DFT results

r²SCAN gives Ca2EuV2O8 in #166 a μ_0M_s of 0.48 T.
r²SCAN gives Ce2TaS6 in #14 a μ_0M_s of 0.058 T and a spin polarisation at the Fermi level of 100 %.